First-principles data

GaIn2ScO6 (R3), substitutional Ge on the Ga site, 1 in 4 by r²SCAN → theoretical widest band gap in the vicinity of the Fermi level 2.822 eV, theoretical gap between the highest occupied and lowest unoccupied levels 0.000 eV
LiBGeO4(100) surface (I-4), 11.4 Å film by r²SCAN → ionization potential (IP) 7.58 eV
Zn3Cd2MgS3Se3 (P31m) by GGA-PBE → effective mass of electrons 0.14 m_e
TiZrSr2O6 (I4/m) by GGA-PBE → volume 13.2 Å³ per atom
Sc3Al2N5 (Immm) by PET-OMat-S (machine-learned potential) → E_f -1.56 eV per atom
bismuth oxyselenide(101) surface (I4/mmm), 3.7 Å film by GGA-PBE → ionization potential (IP) 4.77 eV; vs expt.: Bi2O2Se (I4/mmm): ionisation energy = 5.1 eV (n-type, valence band level)
BiTe (P-3m1), S substituting for Te (site 3 of 3), 1 in 18 by DFT-LDA (remark: doubtful: it includes the strain energy of another functional's geometry) → substitution energy E_sub -0.06 eV
eta-Sn4Au(001) surface (Ccce), 13.1 Å film by GGA-PBE → mean distance to the closest neighbouring atom 2.836 Å, vertical distance between the film's topmost and bottommost nuclei 12.16 Å, separation of the closest pair of atoms 2.754 Å